an O vacancy near the interface of SiO2 on 4H-SiC(11-20), 2.2 Å into the amorphous SiO2 from interface 2, at a site bonded to 2 Si by HISS (remark: one site in one model; one charge is only metastable; not converged with the cell's size; the same calculation in HSE06 missed its lab check) => (+2/0) charge transition level above the VBM of 4H-SiC -0.10 eV